Calculated properties

We ran MACE-MPA-0 (machine-learned potential) on α-cristobalite GaO4P and found that its Hill shear modulus is 24.16 GPa, its Young's modulus (Voigt–Reuss–Hill average) is 47.93 GPa, its ν_VRH is -0.008, its longitudinal wave speed c_L in a polycrystal is 4.044 km s⁻¹, its polycrystalline transverse sound velocity is 2.871 km s⁻¹ and its θ_D from elastic constants is 371.1 K.
When tetragonal BaO6SnSrTi (I-4) is calculated with rigid-ion Morse (force field) (remark: doubtful), the Hill shear modulus is 90.59 GPa, the Young's modulus (Voigt–Reuss–Hill average) is 228.6 GPa, the highest phonon frequency at q = 0 for the cell used in the calculation is 832.7 1/cm, the ν_VRH is 0.262, the longitudinal wave speed c_L in a polycrystal is 6.734 km s⁻¹ and the polycrystalline transverse sound velocity is 3.826 km s⁻¹.
We ran PET-OMat-S (machine-learned potential) on monoclinic Al2AsK4Na2P3 (Cm) and found that its Hill shear modulus is 15.72 GPa, its Young's modulus (Voigt–Reuss–Hill average) is 38.30 GPa, its highest phonon frequency at q = 0 for the cell used in the calculation is 364.3 1/cm, its alloy formation enthalpy from the Ibam parent compounds K2NaAlAs2 and K2NaAlP2 is 0.956 meV atom⁻¹, its ν_VRH is 0.218 and its longitudinal wave speed c_L in a polycrystal is 4.423 km s⁻¹.
We ran SevenNet-0 (machine-learned potential) on monoclinic AlGa2In3Sb6 (Pm) and found that its Hill shear modulus is 13.25 GPa, its Young's modulus (Voigt–Reuss–Hill average) is 35.68 GPa, its highest phonon frequency at q = 0 for the cell used in the calculation is 281.5 1/cm and its alloy formation enthalpy from the Pm parent compounds In5AlSb6 and Ga5AlSb6 is 2.410 meV atom⁻¹.
When rhombohedral BaHf6O12Sr (R3m) is calculated with MACE-MPA-0 (machine-learned potential), the Hill shear modulus is 25.08 GPa, the Young's modulus (Voigt–Reuss–Hill average) is 70.38 GPa, the C11 is 212.6 GPa, the C12 is 107.6 GPa, the C13 is 68.64 GPa and the C33 is 186.5 GPa.
When monoclinic CdCl4Zn (C2/m) is calculated with PBE+D3(BJ), the Hill shear modulus is 11.21 GPa and the Young's modulus (Voigt–Reuss–Hill average) is 28.98 GPa.
We ran PET-MAD-S 1.6 (machine-learned potential) on In3GaP4 (Pm) and found that its Hill shear modulus is 34.77 GPa, its Young's modulus (Voigt–Reuss–Hill average) is 89.07 GPa, its ν_VRH is 0.281, its Vickers hardness predicted by an empirical model is 5.251 GPa, its longitudinal wave speed c_L in a polycrystal is 4.980 km s⁻¹ and its polycrystalline transverse sound velocity is 2.749 km s⁻¹.
We ran PET-OMat-S (machine-learned potential) on orthorhombic CoGeNiSi (Pmm2) (remark: doubtful: it relaxed to a cell whose proportions differ from the given one's by over 8%) and found that its Hill shear modulus is 43.53 GPa, its Young's modulus (Voigt–Reuss–Hill average) is 120.0 GPa, its ν_VRH is 0.378, its longitudinal wave speed c_L in a polycrystal is 5.484 km s⁻¹, its polycrystalline transverse sound velocity is 2.427 km s⁻¹ and its θ_D from elastic constants is 353.6 K.
We ran PET-MAD-S 1.6 (machine-learned potential) on monoclinic C4Hf2WZr (C2/m) and found that its Hill shear modulus is 158.3 GPa, its Young's modulus (Voigt–Reuss–Hill average) is 391.0 GPa, its ν_VRH is 0.235, its longitudinal wave speed c_L in a polycrystal is 6.219 km s⁻¹, its polycrystalline transverse sound velocity is 3.662 km s⁻¹ and its θ_D from elastic constants is 528.4 K.
When tetragonal GaInN2 (P-4m2) is calculated with DFT-PBE, the Hill shear modulus is 71.66 GPa, the Young's modulus (Voigt–Reuss–Hill average) is 184.3 GPa, the alloy formation enthalpy from the F-43m parent compounds InN and GaN is 47.61 meV atom⁻¹, the ν_VRH is 0.286, the longitudinal wave speed c_L in a polycrystal is 6.112 km s⁻¹ and the polycrystalline transverse sound velocity is 3.347 km s⁻¹.
When TaNb2Si9C12 (P31m) is calculated with SevenNet-l3i5 (machine-learned potential), the Hill shear modulus is 89.87 GPa, the Young's modulus (Voigt–Reuss–Hill average) is 233.2 GPa, the highest phonon frequency at q = 0 for the cell used in the calculation is 814.3 1/cm, the alloy formation enthalpy from the P3m1 parent compounds TaSi3C4 and NbSi3C4 is -0.755 meV atom⁻¹, the ν_VRH is 0.298 and the longitudinal wave speed c_L in a polycrystal is 8.186 km s⁻¹.
We ran SevenNet-0+D3(BJ) (machine-learned potential) on SnSi3O8 (P2) and found that its Hill shear modulus is 126.9 GPa, its Young's modulus (Voigt–Reuss–Hill average) is 322.3 GPa, its highest phonon frequency at q = 0 for the cell used in the calculation is 860.0 1/cm, its alloy formation enthalpy from the Pbcn parent compounds SnO2 and SiO2 is 81.96 meV atom⁻¹, its ν_VRH is 0.270 and its longitudinal wave speed c_L in a polycrystal is 8.787 km s⁻¹.
When trigonal Hg3SSe3Te2Zn3 (P31m) is calculated with PBE+D3(BJ), the Hill shear modulus is 16.13 GPa, the Young's modulus (Voigt–Reuss–Hill average) is 44.12 GPa, the highest phonon frequency at q = 0 for the cell used in the calculation is 295.9 1/cm, the ν_VRH is 0.368, the longitudinal wave speed c_L in a polycrystal is 3.408 km s⁻¹ and the polycrystalline transverse sound velocity is 1.558 km s⁻¹.
When rhombohedral Ge4Se3Te (R3m) is calculated with MACE-MPA-0 (machine-learned potential), the Hill shear modulus is 14.85 GPa, the Young's modulus (Voigt–Reuss–Hill average) is 38.92 GPa, the C11 is 70.87 GPa, the C12 is 22.97 GPa, the C13 is 25.26 GPa and the C33 is 35.98 GPa.
We ran PET-OMat-S (machine-learned potential) on monoclinic Ge8PbSi3Sn2 (Cm) and found that its Hill shear modulus is 33.21 GPa, its Young's modulus (Voigt–Reuss–Hill average) is 82.02 GPa, its highest phonon frequency at q = 0 for the cell used in the calculation is 426.8 1/cm and its alloy formation enthalpy from the Cm parent compounds Sn3Ge8Si3 and Pb3Ge8Si3 is 0.953 meV atom⁻¹.
When tetragonal Al2AsSb (P-4m2) is calculated with DFT-PBEsol, the Hill shear modulus is 33.18 GPa, the Young's modulus (Voigt–Reuss–Hill average) is 84.40 GPa, the C11 is 112.5 GPa and the C12 is 26.23 GPa.